Calculated properties

compound & system & method & remark & net QTAIM charge on the adsorbate [e] & work-function difference between the surface with and without the adsorbate [eV] & highest-frequency harmonic mode of the adsorbate [cm-1] \\
\hline
IrCl(CO)₃ adsorbed on Ir(111) with an Si precoverage of 7.8 nm⁻² & slab area 1.03 × 10⁻¹⁴ cm² per cell & rev-vdW-DF2 & a bond is so stretched that an adsorbate may be little more than its pieces; it may split as it lands & -2.03 & -0.04 & 2033 \\